We ran r²SCAN+rVV10 on BiSnO2Cl [I4mm] and found that its modulus of rigidity (G) is 29 GPa and its Young's modulus (Y) is 73 GPa.
We ran DFT (r2SCAN) on Ge1 Si1 Ti2 [P2<sub>1</sub>/m] and found that its modulus of rigidity (G) is 91 GPa and its Young's modulus (Y) is 227 GPa.
We ran DFT (r2SCAN) on Ag1 Cr4 Ga1 S8 [F-43m] and found that its modulus of rigidity (G) is 37 GPa and its Young's modulus (Y) is 99 GPa.
When Cd1 Mg2 S5 Zn2 [I-4m2] is calculated with DFT (r2SCAN), the modulus of rigidity (G) is 24 GPa and the Young's modulus (Y) is 65 GPa.